Calculated properties

Calculations on Ir6MnRe [P-6m2] with r²SCAN yield a formation energy of -0.23 eV per atom.
With r²SCAN, we obtain for Ga4AuPd3 [R3] a formation energy of -0.53 eV per atom.
With r²SCAN, we obtain for GaMg2CuSe4 [I-42m] a formation energy of -0.99 eV per atom.
Calculations on Ga2GeTe [I-42d] with HSE06+D3 yield a formation energy of -0.21 eV per atom.
With r2SCAN+rVV10, we obtain for Au2Sb3 [R-3m] a formation energy of -0.01 eV per atom.
With r²SCAN, we obtain for SnZn2GeP4 [I-4] a formation energy of -0.27 eV per atom.
Calculations on FeSi26C27 [F-43m] with r²SCAN yield a formation energy of -0.23 eV per atom.
With r2SCAN+rVV10, we obtain for Co5Ti4Mg [P4/mmm] a formation energy of -0.32 eV per atom.
With r2SCAN+rVV10, we obtain for CuCeLiTe4 [P4/nmm] a formation energy of -0.88 eV per atom.
With r²SCAN, we obtain for Th3P2Te [P6_3/mmc] a formation energy of -1.60 eV per atom.
Calculations on Sc3Ge [P4_2/n] with r²SCAN yield a formation energy of -0.57 eV per atom.
Calculations on Ti3TcZn2 [P4/mmm] with r²SCAN yield a formation energy of -0.39 eV per atom.
Calculations on Sn3Cd3Sm2 [Pmmm] with r2SCAN+rVV10 yield a formation energy of -0.54 eV per atom.
With r²SCAN, we obtain for Ir4Ge5 [P-4c2] a formation energy of -0.35 eV per atom.
With r²SCAN, we obtain for Ca3SiO5 [P63mc] a formation energy of -3.27 eV per atom. In the lab, Ca3SiO5 (hatrurite, R3m) shows a formation enthalpy of -700.6 kcal/mol.
Calculations on InScS3 [Fddd] with r2SCAN+rVV10 yield a formation energy of -1.44 eV per atom.